Calculated properties

Crystal & Symmetry & Case & Method & Result \\
\hline
Sc$_{4}$RuCo & P4/mmm, #123 & - & mTASK & average DOS within approximately ±0.2 eV of the Fermi level 0.301 states/eV per atom; spin polarization around the Fermi energy 67.03 %; largest atomic spin magnetic moment 1.445 Bohr magnetons \\
B$_{4}$N$_{2}$PSb & Cm, #8 & - & vdW-DF-cx & average DOS within approximately ±0.2 eV of the Fermi level 0.144 states/eV per atom \\
LaY2RhPd2Al3 & Amm2 & -1.5% uniaxial strain along [001] & DFT (r2SCAN) & average DOS within approximately ±0.2 eV of the Fermi level 0.627 states/eV per atom \\
Y$_{4}$Pt$_{4}$Ga & C2/m, #12 & - & HSE03 & average DOS within approximately ±0.2 eV of the Fermi level 0.494 states/eV per atom \\
Zr$_{4}$GaSiC$_{2}$ & P$\bar{6}$m2, #187 & - & BEEF-vdW & average DOS within approximately ±0.2 eV of the Fermi level 0.362 states/eV per atom \\
Sc$_{3}$HfCd$_{4}$ & P4/mmm, #123 & - & DFT-PBEsol & average DOS within approximately ±0.2 eV of the Fermi level 1.065 states/eV per atom; Hill-averaged shear modulus G$_{H}$ 33.62 GPa; Young's modulus (Voigt–Reuss–Hill average) 88.94 GPa; c$_{11}$ 99.31 GPa; c$_{12}$ 75.02 GPa; c$_{13}$ 76.21 GPa \\
V5Ru2Fe & I4/mmm & - & DFT-PBEsol & average DOS within approximately ±0.2 eV of the Fermi level 0.857 states/eV per atom \\
W$_{3}$Sn & Pm$\bar{3}$n, #223 & - & DFT (r2SCAN) & average DOS within approximately ±0.2 eV of the Fermi level 0.509 states/eV per atom; Hill-averaged shear modulus G$_{H}$ 121.0 GPa; Young's modulus (Voigt–Reuss–Hill average) 314.1 GPa; c$_{11}$ 485.7 GPa; c$_{12}$ 146.9 GPa; c$_{44}$ 96.31 GPa \\